| compound | space group | system | theory | remark | result |
|---|---|---|---|---|---|
| beta-Ga2O3 | C2/m, #12 | As(O) center, at the 4i position with 3 Ga nearest neighbours at 1.87 Å on average | r2SCAN | - | no. of unpaired electrons for defect charge +7 0.0 |
| Ge | - | O(i)–N(Ge) center, charge state 0, C1 symmetry, experimental lattice parameters | HSE06 | the cell may be too small | average O–Ge bond length (2 bonds of the defect O, 64-site supercell, single k-point) 1.764 Å; average N–Ge bond length (3 bonds of the defect N, 64-site supercell, single k-point) 1.937 Å |
| surface reaction WO(C2H5)F3_ads → WO(C2H4)F3_ads + H_ads on single-crystal W(110) | - | - | harmonic transition-state theory on r²SCAN+rVV10//rev-vdW-DF2 | the same calculation in rev-vdW-DF2 missed its lab check on barriers | log10(k_f/s⁻¹) at 200 °C 5.6; log10(k_f/s⁻¹) at 300 °C 6.9; log10(k_f/s⁻¹) at 400 °C 7.8; log10 of the site-normalized backward rate constant in s⁻¹ at unit coverages, 300 °C -2.4 |
| SiHCl3 at Ni-terminated Ni2Si(100) (δ phase, b < a < c axis convention) precovered by 2.9 PF3 per nm² | - | cell cross-section 1.05 nm^2 | rev-vdW-DF2 | this method missed its lab check on clean surfaces; the layer rearranges into a higher form than its reference, and a lower one may exist; an adsorbed state may be short-lived; it may split as it lands | adsorption energy E_ads (negative = bound) -1.23 eV; change in adsorption energy relative to the clean surface (positive = weaker binding) 0.34 eV |